DFT results

When gaseous RuClBr (name: bromochlororuthenium) is calculated with binary-encounter-Bethe (BEB) theory on Hartree-Fock orbitals with an ωB97M-V threshold (remark: not checked against measurements; Hartree-Fock's electronic state may differ from DFT's), the total electron-impact ionization cross section at 100 eV is 11.1 Å², the total electron-impact ionization cross section at 200 eV is 8.68 Å², the total electron-impact ionization cross section at 500 eV is 5.07 Å² and the total electron-impact ionization cross section at 1000 eV is 3.07 Å².